- Co2Sn3Te3 (R-3): r²SCAN+rVV10 bulk modulus B0 84 GPa
- V4WC4 (I4/m): r²SCAN bulk modulus B0 274 GPa